When C-doped Σ9 (114)[1$\bar{1}$0] symmetric tilt grain boundary in bcc Mo (area per solute atom of 0.84 nm²) is calculated with RPBE (remark: the same calculation in r2SCAN missed its lab check), the segregation energy from an interstitial site in bulk Mo (negative if bound) (most stable site) is -2.50 eV.